Simulation summary

crystal, case, functional, remark, result
non-crystalline InGaZnO4, "In atom (neighbours O at 2.06, 2.22, 2.31 and 2.41 Å; H at 1.88 Å; nearest metal Ga at 3.28 Å; 1.77 Å from the defect) at an O vacancy with one H 2.9 Å away (charge 0; as H on metal; the missing O was bonded to 3 In and 1 Ga; the metals nearest to the vacant site are In at 1.8 Å, In at 2.2 Å, Ga at 2.2 Å, In at 3.4 Å and In at 3.6 Å)", LAK on r²SCAN geometries, a learned potential made the glass; it may ionize in a larger cell; this form is never the stable one in HSE06, net s spin on the atom (in its PAW sphere) 0.049 electrons; net p spin on the atom (in its PAW sphere) 0.050 electrons; net d spin on the atom (in its PAW sphere) 0.007 electrons
amorphous oxide of Ga and Zn in the atomic ratio 2:1, "Ga atom (neighbours O at 1.83, 1.90, 1.93 and 2.01 Å; nearest metal Ga at 2.88 Å; 1.76 Å from the defect) at an O vacancy (charge +1; the missing O was bonded to 2 Ga and 1 Zn; nearest metals Ga at 1.7 Å, Ga at 1.8 Å, Zn at 2.1 Å, Zn at 3.1 Å and Ga at 3.3 Å)", LAK on r²SCAN geometries, a learned potential made the glass; this form is never the stable one in HSE06, net s spin on the atom (in its PAW sphere) 0.023 electrons; net p spin on the atom (in its PAW sphere) 0.031 electrons; net d spin on the atom (in its PAW sphere) 0.011 electrons
amorphous phase of In-Ga-Zn-O with 2:3:1 cation stoichiometry, "Zn atom (neighbours O at 1.88, 1.91, 2.09 and 2.18 Å; nearest metal Ga at 2.90 Å; 5.64 Å from the defect) at an O vacancy with one H 6.0 Å away (charge 0; as H on metal; the missing O was bonded to 1 In and 2 Ga; the metals nearest to the vacant site are In at 2.0 Å, Zn at 2.2 Å, Ga at 2.5 Å, Ga at 3.0 Å and In at 3.1 Å)", LAK on r²SCAN geometries, a learned potential made the glass; this form is never the stable one in HSE06, net s spin on the atom (in its PAW sphere) 0.006 electrons; net p spin on the atom (in its PAW sphere) 0.020 electrons; net d spin on the atom (in its PAW sphere) 0.029 electrons
amorphous In-Ga-Zn oxide (In:Ga:Zn = 1:1:2), "O atom (neighbours Ga at 1.89 Å (which has 4 O), Zn at 2.00 Å (4 O), In at 2.10 Å (5 O), Ga at 2.20 Å (3 O); 3.98 Å from the defect) at an O vacancy holding one H (charge 0; as H on metal; the missing O was bonded to 1 In, 1 Ga and 1 Zn; nearest metals In at 2.0 Å, Zn at 2.2 Å, Ga at 2.4 Å, Zn at 3.1 Å and Zn at 3.2 Å)", HSE06 on r²SCAN geometries, a learned potential made the glass; it may ionize in a larger cell; this form is never the stable one in HSE06, net s spin on the atom (in its PAW sphere) 0.007 electrons; net p spin on the atom (in its PAW sphere) 0.032 electrons